PBEsol predicts that the (111) surface of Fe3As (Pm-3m) (4.1 Å film) has a surface energy γ of 1.42 J/m². r2SCAN predicts that the (100) surface of Y3GaSi3 (Imm2) (9.7 Å film) has an average nearest-neighbor distance ⟨dNN⟩ of 2.659 angstrom, a distance between the top and bottom atomic planes of the slab of 8.380 angstrom and a shortest interatomic distance of 2.336 angstrom. vdW-DF2 gives a nanosheet of Cl4KOOs (No. 12) (1 layer) (remark: doubtful) a density of states within about 0.2 eV of the Fermi energy of 1.136 states/eV per atom and a maximum local spin moment of 0.002 μ_B. r2SCAN gives the (110) FeMnTa2 surface (No. 123) (4.3 Å film) a density of states within about 0.2 eV of the Fermi energy of 0.939 states/eV per atom, a spin polarization near the Fermi level of -31.37 % and a maximum local spin moment of 2.736 μ_B.